tetragonal AlCuNb [No. 107], point defect V(Nb) (q = 0), 27-atom supercell, referenced to the pure elements by r²SCAN+SOC => formation energy E_f 2.56 eV
triclinic Ge8S3Se5 [No. 1], point defect V(S) (q = 0) (site 1 of 2), 32-atom supercell, referenced to the pure elements by PET-OMat-S (machine-learned potential) (remark: doubtful: it includes the strain energy of another functional's geometry) => formation energy E_f 2.05 eV